First-principles data

Compound; Symmetry; System; Functional; Remark; Smallest principal ⁴³Ca hyperfine interaction constant by absolute value [MHz]; Intermediate-magnitude principal value of the ⁴³Ca hyperfine tensor [MHz]; Largest principal ⁴³Ca hyperfine interaction constant by absolute value [MHz]
β-Ga2O3; C2/m, #12; Ti_{Ga}–Ca_{Ga} pair, charge +1, spin 1/2, on the Ga site with 6 O at a mean 2.00 Å and the Ga site with 6 O at a mean 2.00 Å, about C1 symmetry, nucleus: Ca with 6 O at 2.14 to 2.30 Å, part of the defect, 2.3 Å from the atom with the most spin; DFT-HSE06; the isotropic part lacks core polarization; 1.43; 2.70; 2.78
alpha-Al2O3; R-3c, #167; Zn_{Al}–Ca_{Al} pair, charge -1, spin 1/2, about C1 symmetry, nucleus: Ca with 6 O at 2.08 to 2.34 Å, part of the defect, 4.11 Å from the atom with the most spin; DFT-HSE06; the isotropic part lacks core polarization; -7.69; -7.71; -18.0
cubic Y2O3; Ia-3; Ca on Y's site, charge 0, spin 1/2, on the Y site with 6 O at a mean 2.28 Å, about C1 symmetry, nucleus: Ca with 6 O at 2.29 to 2.52 Å, part of the defect, 2.52 Å from the atom with the most spin; DFT-HSE06; "a lower, rearranged state exists; the isotropic part lacks core polarization"; -0.32; 1.66; 1.74